Computed values

- Hf3Ta2 (space group P3m1): PET-OMAD-S (machine-learned potential) lowest optical phonon frequency at Γ (imaginary shown as negative) -31.70 cm^-1